nickel monosilicide in Pnma, P on Si's site near Si on Ni's site by RPBE + defect scattering theory (remark: not checked against measurements) → Δρ0,avg/c in the dilute limit 24.8 μΩ cm per at.%